First-principles data

With PET-OMat-S (machine-learned potential), we obtain for tetragonal ordered Sc0.5Al0.5N (space group P4/mmm, No. 123) a ΔEf of -1.44 eV/atom. Calculations on SnTiMoTe6 (space group Cm) with PET-OMat-S (machine-learned potential) yield a ΔEf of -0.31 eV/atom.